Computed values

Q: What does HSE06 ΔSCF on r²SCAN+rVV10 geometries give for a C atom (in C6H21HfN3O4Ta; bonded to 3 H and N; one of 6 alike) of the adsorbed product of the step Ta-O-H* + Hf(NMe2)4 → Ta-O-Hf(NMe2)3* + HNMe2 (earlier: TaCl5 binds at O-H and loses Cl as HCl, then H2O replaces the grafted group's Cl with OH, releasing HCl (four times)) on OH-terminated α-cristobalite SiO2(101) bearing 4.9 single Si–OH groups per square nanometer (adsorption density 0.61 nm⁻²) (remark: not checked against measurements; the product may have lower forms)?
A: The carbon 1s core-electron binding-energy shift relative to C bonded to 3 H and N in gaseous Hf(NMe2)4, averaged over 8 such atoms is -0.31 eV.

Task: estimate the r²SCAN + one-dimensional multiphonon theory with HSE06 coupling result for the complex formed by Nb replacing Hf and Si replacing Hf (Nb_{Hf}–Si_{Hf}) in m-hafnium oxide (total spin moment of 0 μB in the +1 charge state and 1 μB in the 0 charge state) (remark: from an extrapolated curve; other routes probably dominate; near or past the s-wave limit, so it only shows fast capture; such values missed their lab check badly, and real capture can be far faster).
Answer: electron-capture cross section of the +1 charge state at 300 K, direct multiphonon process 3.5e-14 cm²